Calculated properties

HSE06 gives Na3Ce3SnS8 (sodium cerium tin sulfide) [R-3m] a calculated bandgap energy of 1.14 eV.